Computed values

When Ga–Sb bond cleavage in Ga(OH)2(H2O)-SbH2 (a cluster model of GaSb) by OH⁻ in aqueous solution (3 extra explicit H2O, [etchant] = 1 M, hydrolysis pathway) is calculated with ωB97M-V/SMD//B3LYP-D4 (remark: this method missed its lab check; includes the metal's uptake of water; the metal may hold too few waters), the complexation free energy at 25 °C (reactant complex minus separated reactants) is -47.8 kJ/mol, the Gibbs free energy of the first transition state (Ga-O bond formation and Ga-Sb bond cleavage) relative to the separated reactants at 25 °C is 27.8 kJ/mol, the Gibbs energy of the intermediate relative to the separated reactants (with the bond broken and no new group other than water on the metal, 25 °C) is 14.4 kJ/mol, the free energy of the hydrogen-transfer transition state TS2 with respect to the isolated reactants at 25 °C is 28.2 kJ/mol and the relative free energy of the product complex (PC) at 25 °C, with the sum of the isolated reactants set to zero is -45.7 kJ/mol.

We ran ωB97M-V/C-PCM//B3LYP-D4 on the aqueous cleavage of the Zn-O bond of Zn(OH)(H2O)2-OZn(OH)(H2O)2 (a cluster model of an oxide of In, Ga, Zn or Sn, such as IGZO or ITO) by HO2⁻ (keeping its O-O bond) (3 additional explicit waters, etchant concentration 1 mol/L, via initial coordination of the entering group to the metal) (remark: this method missed its lab check; includes the metal's uptake of water; the metal may hold too few waters; forms with a further bridge, which can be much lower, were left out) and found that its complexation free energy at 25 °C (reactant complex minus separated reactants) is -48.4 kJ/mol, its Gibbs free energy difference ΔG at 25 °C of transition state 1 (Zn-O formation accompanied by H transfer) with respect to the sum of the isolated reactants is -29.9 kJ/mol, its free energy at 25 °C of the intermediate with the bond unbroken and a new non-aqua ligand on the metal centre, relative to the isolated reactants is -43.6 kJ/mol, its ΔG_TS2 relative to the free reactants (Zn-O breaking, T = 25 °C) is -18.2 kJ/mol and its relative free energy of the product complex (PC) at 25 °C, with the sum of the isolated reactants set to zero is -27.4 kJ/mol.

We ran DLPNO-CCSD(T)/CBS//B3LYP-D4 plus ωB97M-V/SMD solvation on water attack on cluster-modeled GeSn (GeH3-SnH3) with Ge-Sn bond rupture in aqueous solution (direct pathway with no adduct intermediate, in pure water, 3 extra water molecules treated explicitly) (remark: this method missed its lab check) and found that its complexation free energy at 25 °C (reactant complex minus separated reactants) is 22.5 kJ/mol, its ΔG(separated reactants → intermediate) at 25 °C, with the bond cleaved and a new substituent on the central atom is 145.1 kJ/mol, its free energy of the hydrogen-transfer transition state TS2 with respect to the isolated reactants at 25 °C is 148.9 kJ/mol and its relative free energy of the product complex (PC) at 25 °C, with the sum of the isolated reactants set to zero is 56.9 kJ/mol.

We ran r2SCAN-D4/SMD//B3LYP-D4 on the aqueous Si(CH2SiH3)(OH)2-NHSiH3 + HF reaction (Si–N cleavage, SiCN cluster model) (associative pathway, 3 additional explicit waters, etchant concentration 1 mol/L) (remark: this method missed its lab check) and found that its complexation free energy at 25 °C (reactant complex minus separated reactants) is 21.4 kJ/mol, its ΔG of TS1 for Si-F bond formation at 25 °C with respect to the separate reactants is 47.1 kJ/mol, its Gibbs free energy of the intermediate (adduct) relative to the separated reactants at 25 °C is -6.9 kJ/mol, its ΔG_TS2 relative to the free reactants (Si-N breaking, T = 25 °C) is -5.0 kJ/mol and its relative free energy of the product complex (PC) at 25 °C, with the sum of the isolated reactants set to zero is -41.6 kJ/mol.

We ran LC-ωPBE-D3(BJ)/SMD//B3LYP-D4 on the aqueous cleavage of the Si-F bond of Si(OH)3-F by acid hydrolysis with H3O⁺ (3 further explicit waters, etchant at 1 mol/L, associative path) (remark: this method missed its lab check; probably too high, as the hydronium must stay beside the bond) and found that its complexation free energy at 25 °C (reactant complex minus separated reactants) is 31.1 kJ/mol, its ΔG of TS1 for Si-O bond formation at 25 °C with respect to the separate reactants is 67.4 kJ/mol, its Gibbs free energy of the intermediate (adduct) relative to the separated reactants at 25 °C is 63.7 kJ/mol, its ΔG(separated reactants → TS2) for Si–F bond cleavage with 2 transfers of H at 25 °C is 98.3 kJ/mol and its relative free energy of the product complex (PC) at 25 °C, with the sum of the isolated reactants set to zero is 60.6 kJ/mol.

We ran ωB97M-V/C-PCM//B3LYP-D4 on the aqueous cleavage of the In-O bond of In(OH)2(H2O)-OIn(OH)2(H2O) (a cluster model of In2O3) by Cl⁻ (3 further explicit waters, etchant at 1 mol/L, a path on which the metal first binds the new group) (remark: this method missed its lab check; includes the metal's uptake of water; the metal may hold too few waters; forms with a further bridge, which can be much lower, were left out) and found that its complexation free energy at 25 °C (reactant complex minus separated reactants) is -41.5 kJ/mol, its ΔG of TS1 for In-Cl bond formation at 25 °C with respect to the separate reactants is -39.1 kJ/mol, its free energy at 25 °C of the intermediate with the bond unbroken and a new non-aqua ligand on the metal centre, relative to the isolated reactants is -77.1 kJ/mol, its ΔG_TS2 relative to the free reactants (In-O breaking, T = 25 °C) is -21.5 kJ/mol and its relative free energy of the product complex (PC) at 25 °C, with the sum of the isolated reactants set to zero is -23.9 kJ/mol.

We ran r2SCAN-D4/SMD//B3LYP-D4 on the aqueous cleavage of the Ge-H bond of Ge(SiH3)F2-H (a cluster model of SiGe) by F⁻ (3 further explicit waters, etchant at 1 mol/L, associative path) (remark: this method missed its lab check) and found that its complexation free energy at 25 °C (reactant complex minus separated reactants) is 31.8 kJ/mol, its Gibbs free energy of the intermediate (adduct) relative to the separated reactants at 25 °C is 2.1 kJ/mol, its Gibbs energy of the second transition state relative to the separated reactants (Ge-O forms, Ge-H breaks and 3 H transfers, 25 °C) is 105.0 kJ/mol and its relative free energy of the product complex (PC) at 25 °C, with the sum of the isolated reactants set to zero is -36.1 kJ/mol.

When the Ge–H cleavage reaction of GeH3-H with HF2⁻ in water (1 M etchant, +3 explicit H2O, direct reaction, no adduct formed) is calculated with LC-ωPBE-D3(BJ)/SMD//B3LYP-D4 (remark: this method missed its lab check), the complexation free energy at 25 °C (reactant complex minus separated reactants) is 27.2 kJ/mol, the transition-state Gibbs energy with respect to the separated reactants at 25 °C (Ge-F bond forming, Ge-H bond breaking, hydrogen transfer) is 134.2 kJ/mol and the relative free energy of the product complex (PC) at 25 °C, with the sum of the isolated reactants set to zero is 21.0 kJ/mol.

When Al–O bond cleavage in the Al silicate cluster model [Al(OH)3-OSi(OH)3]⁻ by OH⁻ in aqueous solution (3 extra explicit H2O, [etchant] = 1 M, hydrolysis pathway) is calculated with LC-ωPBE-D3(BJ)/SMD//B3LYP-D4 (remark: this method missed its lab check; continuum solvation is poor at so high a charge; includes the metal's uptake of water; the metal may hold too few waters; forms with a further bridge, which can be much lower, were left out), the complexation free energy at 25 °C (reactant complex minus separated reactants) is 3.9 kJ/mol, the G(TS) − ΣG(isolated reactants) for Al–O bond cleavage at 25 °C is 43.8 kJ/mol and the relative free energy of the product complex (PC) at 25 °C, with the sum of the isolated reactants set to zero is 24.1 kJ/mol.

When the breaking of the Sc-O bond in a cluster model of Sc2O3, Sc(OH)2(H2O)-OSc(OH)2(H2O), by aqueous H2O2 along a pathway that preserves the latter's O-O bond (3 additional explicit waters, etchant concentration 1 mol/L, via initial coordination of the entering group to the metal) is calculated with ωB97M-V/C-PCM//B3LYP-D4 (remark: this method missed its lab check; includes the metal's uptake of water; the metal may hold too few waters; forms with a further bridge, which can be much lower, were left out), the complexation free energy at 25 °C (reactant complex minus separated reactants) is -80.2 kJ/mol, the ΔG of TS1 for Sc-O bond formation at 25 °C with respect to the separate reactants is -61.2 kJ/mol, the relative free energy ΔG of IM1 at 25 °C (bond still intact, new ligand other than water at the metal centre, separated reactants taken as zero) is -91.0 kJ/mol, the free energy of the hydrogen-transfer transition state TS2 with respect to the isolated reactants at 25 °C is -79.9 kJ/mol, the relative Gibbs energy ΔG of INT2 (bond uncleaved, incoming non-water group bound to the metal, 25 °C, separated reactants as zero) is -103.8 kJ/mol and the ΔG‡ for Sc-O bond cleavage via TS3 measured from the separated reactants at 25 °C is -58.7 kJ/mol.

We ran ωB97M-V/SMD//B3LYP-D4 on the oxidation of the Ge–Si linkage in the SiGe model compound Ge(SiH3)F2–SiH3 with AcOOH in H2O (extra explicit H2O: 3, etchant: 1 mol/L, reaction type: multistep oxidation) (remark: this method missed its lab check) and found that its complexation free energy at 25 °C (reactant complex minus separated reactants) is 19.3 kJ/mol, its Gibbs free energy difference ΔG at 25 °C of transition state 1 (Si-O formation accompanied by H transfer) with respect to the sum of the isolated reactants is 51.9 kJ/mol, its Gibbs energy at 25 °C of intermediate 1 (bond not yet cleaved) with respect to the infinitely separated reactants is 32.8 kJ/mol, its ΔG of IM2 relative to isolated reactants at 25 °C (bond broken, vacated site empty) is 34.3 kJ/mol, its Gibbs energy of the third transition state relative to the separated reactants (Ge-O forms, O-O breaks and H transfer, 25 °C) is 63.4 kJ/mol and its relative free energy of the product complex (PC) at 25 °C, with the sum of the isolated reactants set to zero is -436.8 kJ/mol.

When the aqueous cleavage of the Si-H bond of SiH(SiH3)2-H (a cluster model of silicon) by HF2⁻ (3 further explicit waters, etchant at 1 mol/L, associative path) is calculated with r2SCAN-D4/SMD//B3LYP-D4 (remark: this method missed its lab check), the complexation free energy at 25 °C (reactant complex minus separated reactants) is 29.4 kJ/mol, the ΔG_TS1 vs. isolated reactants (Si–F bond making plus 2 H transfers, T = 25 °C) is 65.6 kJ/mol, the Gibbs free energy of the intermediate (adduct) relative to the separated reactants at 25 °C is 60.7 kJ/mol, the ΔG(separated reactants → TS2) for Si–H bond cleavage with transfer of H at 25 °C is 67.4 kJ/mol and the relative free energy of the product complex (PC) at 25 °C, with the sum of the isolated reactants set to zero is -37.8 kJ/mol.